DFT results

Formula; Case; Functional; Remark; Result
substitutional fluorine impurity (F_O) in amorphous InGaZnO4 prepared by melt quenching at 270 K/ps; site-averaged value; HSE06 (relaxed in HSE06) + transition-state theory with r2SCAN prefactors; "a learned potential made the glass; not checked against measurements; a lower hop is often missed; one hop doesn't show how mobile it is; leaves out hops that are too fast for the theory, which lowers the mean"; "log10 of the F hopping rate in s⁻¹ over the lowest barrier, charge state +1, at 100 °C -5.6; log10 of the F hopping rate in s⁻¹ over the lowest barrier, charge state +1, at 250 °C -0.2; log10 of the F hopping rate in s⁻¹ over the lowest barrier, charge state +1, at 400 °C 2.8"
molecular N2 interstitial defect in a-In2O3; mean over sites beside voids; HSE06 + transition-state theory with r2SCAN prefactors; "a learned potential made the glass; not checked against measurements; a lower hop is often missed; one hop doesn't show how mobile it is"; "log₁₀(k/s⁻¹) of the lowest-barrier N2 migration hop at 100 °C, q = 0 -7.2; log₁₀(k/s⁻¹) of the lowest-barrier N2 migration hop at 250 °C, q = 0 -1.6; log₁₀(k/s⁻¹) of the lowest-barrier N2 migration hop at 400 °C, q = 0 1.5"
interstitial H2 molecule in 4:1:1 amorphous In-Ga-Zn oxide (ratio In:Ga:Zn); mean over sites beside voids; HISS + transition-state theory with r2SCAN prefactors; "a learned potential made the glass; not checked against measurements"; log₁₀(k/s⁻¹) of the lowest-barrier H2 migration hop at 100 °C, q = 0 -0.4
H interstitial in amorphous In-Ga-O (In:Ga = 1:1); site-averaged value; HSE06 + transition-state theory with r2SCAN prefactors; "a learned potential made the glass; not checked against measurements; leaves out hops that are too fast for the theory, which lowers the mean"; common logarithm of the proton jump frequency in s⁻¹ from one O to another over the lowest barrier, charge state +1, at 400 °C 7.9
an O vacancy in amorphous In-Al-Zn oxide (In:Al:Zn = 3:1:2); mean over sites; HSE06 (relaxed in HSE06) + transition-state theory with r2SCAN prefactors; "a learned potential made the glass; not checked against measurements"; "log10 of the vacancy hop rate (s⁻¹), lowest-barrier hop, charge state +2, 100 °C 4.4; log10 of the vacancy hop rate (s⁻¹), lowest-barrier hop, charge state +2, 250 °C 6.9"